Computed values

LiNbS3 (R-3c), at 16 GPa by revPBE (remark: doubtful) => density of electronic states g(E) within roughly 0.2 eV on either side of the Fermi level 0.106 states/eV per atom
GeNiPtSi (Pmc21, orthorhombic) by LAK => density of electronic states g(E) within roughly 0.2 eV on either side of the Fermi level 0.249 states/eV per atom
HfTi3 (P4/mmm), +4.5% shear strain between [110] and [001] by DFT-PBE => density of electronic states g(E) within roughly 0.2 eV on either side of the Fermi level 1.776 states/eV per atom, E_strain 6.944 meV per atom, shearing stress 2.592 GPa
LiBiSe3 (R-3c) by PBEsol+D3 => density of electronic states g(E) within roughly 0.2 eV on either side of the Fermi level 0.608 states/eV per atom
B2 AlNi, -1.5% (111) biaxial strain by DFT-PBEsol => density of electronic states g(E) within roughly 0.2 eV on either side of the Fermi level 0.403 states/eV per atom, mean Fermi speed 7.132 10⁵ m/s, E_strain 7.134 meV per atom, direction-averaged in-plane stress σ_ip (positive for tension) -6.310 GPa
MoRu (P-6m2, hexagonal) by r2SCAN+SOC => density of electronic states g(E) within roughly 0.2 eV on either side of the Fermi level 0.839 states/eV per atom, mean Fermi speed 5.237 10⁵ m/s
rock-salt SbSn by DFT-PBEsol => density of electronic states g(E) within roughly 0.2 eV on either side of the Fermi level 0.446 states/eV per atom, mean Fermi speed 13.61 10⁵ m/s
AlFeLa2O6 (R-3, rhombohedral), -4.5% axial strain in the [0001] direction by TPSS => density of electronic states g(E) within roughly 0.2 eV on either side of the Fermi level 0.469 states/eV per atom, electron spin polarization in an energy window around E_F -100 %, highest spin moment of any atom 0.866 Bohr magnetons
CuPtW2 (Pmm2, orthorhombic), at the lattice parameters of W2IrPt by WC => density of electronic states g(E) within roughly 0.2 eV on either side of the Fermi level 0.550 states/eV per atom, mean Fermi speed 3.945 10⁵ m/s
CSi4 (R-3m, rhombohedral) by DFT-PBEsol => density of electronic states g(E) within roughly 0.2 eV on either side of the Fermi level 0.168 states/eV per atom
Ag4MgSn (F-43m, cubic) by DFT-PBE (remark: doubtful) => density of electronic states g(E) within roughly 0.2 eV on either side of the Fermi level 0.184 states/eV per atom
CuNb (R-3m, rhombohedral) by DFT-PBEsol => density of electronic states g(E) within roughly 0.2 eV on either side of the Fermi level 0.897 states/eV per atom, mean Fermi speed 5.194 10⁵ m/s
A15 Cr3Si by DFT-PBE => density of electronic states g(E) within roughly 0.2 eV on either side of the Fermi level 0.685 states/eV per atom
S3Se3Sn2V (P3m1, trigonal), -3% (0001) biaxial strain by DFT (LDA) => density of electronic states g(E) within roughly 0.2 eV on either side of the Fermi level 0.234 states/eV per atom, electron spin polarization in an energy window around E_F 39.00 %, highest spin moment of any atom 1.206 Bohr magnetons
Ag3Rh3Sb2 (P4mm, tetragonal) by DFT-PBEsol => density of electronic states g(E) within roughly 0.2 eV on either side of the Fermi level 0.574 states/eV per atom
CsCl-type AlCo by DFT-PBEsol => density of electronic states g(E) within roughly 0.2 eV on either side of the Fermi level 0.406 states/eV per atom, Hill shear modulus 118.9 GPa, VRH Young's modulus 296.4 GPa, C11 303.9 GPa, C12 139.7 GPa, C44 152.4 GPa [expt.: Young's modulus 294 GPa (B2)]
fcc Ac by WC => density of electronic states g(E) within roughly 0.2 eV on either side of the Fermi level 1.975 states/eV per atom
AlAuSSe (Pmn21, orthorhombic) by DFT-r2SCAN => density of electronic states g(E) within roughly 0.2 eV on either side of the Fermi level 0.174 states/eV per atom
Hf7V (P-6m2, hexagonal) by DFT-r2SCAN (remark: doubtful) => density of electronic states g(E) within roughly 0.2 eV on either side of the Fermi level 1.096 states/eV per atom
NbZr5 (Pmm2, orthorhombic) by DFT-PBEsol => density of electronic states g(E) within roughly 0.2 eV on either side of the Fermi level 1.140 states/eV per atom
Li2NaGa2 (I4/mmm), on the lattice of Li2SrGa2 by DFT-PBE => density of electronic states g(E) within roughly 0.2 eV on either side of the Fermi level 0.445 states/eV per atom
Al2Ga2N3Sb (Pm, monoclinic), -0.75% (001) biaxial strain by DFT (LDA) => density of electronic states g(E) within roughly 0.2 eV on either side of the Fermi level 0.097 states/eV per atom, E_strain 1.308 meV per atom, direction-averaged in-plane stress σ_ip (positive for tension) -2.008 GPa
RhB (P63/mmc) by LAK => density of electronic states g(E) within roughly 0.2 eV on either side of the Fermi level 0.124 states/eV per atom
IrO6PdSr2 (I4/m, tetragonal) by revTPSS => density of electronic states g(E) within roughly 0.2 eV on either side of the Fermi level 0.331 states/eV per atom, electron spin polarization in an energy window around E_F 0.20 %, highest spin moment of any atom 1.284 Bohr magnetons